Simulation summary

We ran HSE06 hybrid DFT on ZnTl2 (I4/mcm, No. 140) (lattice parameters set to ZnIn2 values) and found that its lowest optical phonon frequency at Γ (imaginary shown as negative) is 42.53 cm^-1.